PBEsol on HSE06 geometries run on BN (space group F-43m), C on N's site next to Mg on B's site, charge +1, spin 1/2, about C1 symmetry (remark: probably depends on the cell's size) finished: total spin population on the B atoms = 0.05 electrons, total spin population on the C atoms = 0.02 electrons, total spin population on the Mg atoms = 0.02 electrons, total spin population on the N atoms = 0.91 electrons
DD-PBE0 on HSE06 geometries run on 4H-silicon carbide, chlorine-for-carbon substitution paired with a boron-for-silicon substitution, 4H host, C-sublattice h site and Si-sublattice k site, +1 charge state, spin-1/2, near-C1 symmetry finished: total spin population on the B atoms = 0.03 electrons, total spin population on the C atoms = 0.27 electrons, total spin population on the Cl atoms = 0.02 electrons, total spin population on the Si atoms = 0.69 electrons